Within r²SCAN, the (31-2) surface of NiV4S8 in C2/m (ending in half a plane of S over S, S and 2 V and, on the other side, ending in half a plane of S over S and V) is found to have a mean surface excess energy per unit area of 0.47 J/m^2 and a half the trace of the mean surface stress tensor (tensile positive) of 0.7 N/m.

Within r²SCAN, an isolated S solute atom in YCuAl in P-62m (remark: it replaces Cu; with a chemical potential of -0.52 eV for the replaced atom) is found to have an enthalpy of solution from the pure element of -3.01 eV.

A (110)-oriented surface of C14H16CuN6S2 in Cmc2_1 (H-terminated, with H (out of H2S), C, 2 H, N, HS (out of H2S) and 2 C beneath, from the bulk band edges) was studied in r²SCAN+rVV10, where its ionization energy equals 5.2 eV.

Within r²SCAN, a (100)-oriented surface of ordered Hf0.5Zr2Ti0.5Si2 in P4/m (terminated by a half-occupied layer of Hf, with Si beneath) is found to have a Ti magnetic moment (topmost sites, within atomic spheres) of 0.65 μ_B.

Within r²SCAN with HSE06 band edges, C on O's site in Sr2PO3N in Pnma (site 8d at 0.23 0.53 0.33) is found to have a PL band width W(300 K) for hole capture by the -2 state of 0.64 eV.

Within r²SCAN, the (100) surface of BaInNbO5 in C2/c (ending in O over O and BaInNbO, from the bulk band edges) is found to have an EA of 3.2 eV.

Within r²SCAN+rVV10, a (110)-oriented surface of Cs2HgO2 in I4/mmm (Cs2HgO2-terminated, with Cs2HgO2 beneath) is found to have an energy of occupied surface states above the valence band maximum of 0.20 eV and an isotropic surface stress f (tensile positive) of 0.4 N/m.

Within HSE, a (10-12)-oriented surface of CaZn2Sb2 in P-3m1 (terminated by a half-occupied layer of Ca, with Zn beneath, from the bulk band edges) is found to have an ionization energy of 3.5 eV.

Within r²SCAN, F migration by the interstitial mechanism in Al2O3 (corundum, charge +1) (remark: At the highest saddle the closed shell isn't the lowest electronic state; this method missed its lab check) is found to have a (0 0 1) in-plane migration barrier of 2.00 eV.

A small hole polaron in AgGaP2Se6 in P-31c was studied in r²SCAN+rVV10, where its polaron binding energy equals 0.06 eV, its energy level above the valence band maximum equals 0.27 eV and its strain energy of the distorted lattice equals 0.21 eV.

A neutral O vacancy in pyroxmangite (MnSiO3) (site 2i at 0.28 0.62 0.13, O-rich) was studied in r²SCAN+U, where its change in total magnetization equals 0.0 μ_B.

Within r²SCAN with HSE06 band edges, a F substitutional on O in pre-perovskite PbTiO3 (site 8h at 0.26 0.55 0, in the growth that favours it most) (remark: further charges may be stable) is found to have a formation energy at the VBM for charge state +1 of -2.19 eV and a formation energy at the VBM for charge state 0 of 0.74 eV.

The (10-10) surface of PtCuSn2 in P-3m1 (ending in Sn over PtCu) was studied in r²SCAN, where its isotropic surface stress f (tensile positive) equals -0.1 N/m.

Within r²SCAN, a (10-10)-oriented surface of SrZn5 in P6/mmm (Zn-terminated, with 2 Zn beneath and, on the other side, SrZn-terminated, with Zn beneath) is found to have a mean surface excess energy per unit area of 0.91 J/m^2 and a half the trace of the mean surface stress tensor (tensile positive) of 1.2 N/m.

Within r²SCAN, a (100)-oriented surface of Nb3Cr3N in Fd-3m (Cr2N2-terminated, with 2 Cr beneath and, on the other side, terminated by 2 Cr, with Nb beneath) is found to have a mean surface excess energy per unit area of 2.78 J/m^2 and a half the trace of the mean surface stress tensor (tensile positive) of 0.3 N/m.

A (10-11)-oriented surface of Sc2ZrO in P6_3/mmc (terminated by a half-occupied layer of O, with Zr beneath) was studied in r²SCAN, where its surface energy per unit area equals 1.4 J/m^2.